Computed values

## amorphous ternary oxide containing gallium and zinc in a mole ratio of 1 to 2, O atom (neighbours Ga at 1.78 Å (which has 3 O), Zn at 1.93 Å (4 O), Zn at 1.99 Å (4 O); 2.95 Å from the defect) at an O vacancy (charge +1; the missing O was bonded to 2 Ga and 1 Zn; nearest metals Ga at 1.7 Å, Ga at 1.7 Å, Zn at 2.2 Å, Zn at 2.7 Å and Zn at 3.6 Å)
LAK on r2SCAN geometries results
remark: a learned potential made the glass; this form is never the stable one in HSE06
s-projected atomic spin population (PAW sphere): 0.003 electrons
on-site p spin magnetisation within the PAW radius: 0.061 electrons